Simulation summary

Q: What does WC give for Sn5Se5S (C2/m) (remark: doubtful: it includes the strain energy of another functional's geometry)?
A: The ΔEf is -0.44 eV atom⁻¹.

Task: estimate the r²SCAN result for Co substituting for Ti in L12 TiAl3 (Pm-3m) (1 in 8).
Answer: unit-cell parameter a 3.946 Å, mean distance between the dopant and its 12 nearest neighbours 2.803 Å and relative variation of the volume per atom -0.756 %

Q: What does GGA-PBEsol give for a (110) slab of ordered Ga₀.₅Al₀.₅Sb (I4̄2d) (4.3 Å thick)?
A: The IP is 4.99 eV.

Task: estimate the HSE06 result for a neutral vacant Ga site (Va_Ga) (site 3 of 3) in Ga₃Al₄P₄As₃ (R3m) (42-atom simulation cell) (remark: doubtful: the run may have ended in a false, metastable or unconverged electronic or spin state).
Answer: computed largest eigenvalue gap in the neighborhood of the Fermi level 0.699 eV and computed energy separation between the highest filled and lowest empty states 0.000 eV

Q: What does SevenNet-0 (machine-learned potential) give for a (001) slab of CaCo₄In₆ (I4̄2m) (4.8 Å thick)?
A: The surface energy is 0.88 J/m^2.

Task: estimate the HSE06 result for orthorhombic BaSi₂.
Answer: computed largest eigenvalue gap in the neighborhood of the Fermi level 1.267 eV and computed energy separation between the highest filled and lowest empty states 1.267 eV
When it is measured, the band gap is 1.3 eV (orthorhombic BaSi2 type, 300 K, indirect).

Task: estimate the GGA-PBEsol result for a thin (110)-oriented layer of MnFe₃PtPd (thickness ≈ 8 Å, indices referred to the ordered cell, Ni substituted for the outermost Mn).
Answer: maximum spin magnetic moment on a single atom 3.043 μ_B

Task: estimate the r²SCAN result for a (010) slab of Zr₂CoSi₂ (C2/m) (5.8 Å thick).
Answer: surface energy 2.54 J/m^2

Q: What does rSCAN give for Sr₃ScCrO₆ (R3̄c) (remark: not the ground state)?
A: The maximum spin magnetic moment on a single atom is 2.770 μ_B.

Q: What does r²SCAN give for a neutral Pd-on-V antisite in VPd4Cu3 (Pmma) (32-atom cell, from the pure elements) (remark: doubtful: the cells may be in different spin or electronic states, so their differences needn't come from the stated change)?
A: The formation energy is -0.26 eV.

Q: What does PBEsol+DMFT give for Fe₂Ir (Cmcm) (remark: not the ground state)?
A: The largest paramagnetic-state d-shell local moment at long times is 0.633 μ_B, the largest equal-time local magnetic moment of any d shell is 1.976 μ_B and the quasiparticle mass renormalisation is 1.654.

Q: What does PBEsol+SOC give for a (101) slab of Mn₂FeAl₃ (P4/mmm) (5.4 Å thick)?
A: The density of states N(E) averaged over approximately EF ± 0.2 eV is 0.728 states/eV per atom, the maximum spin magnetic moment on a single atom is 3.383 μ_B and the maximum absolute local orbital moment is 0.048 μ_B.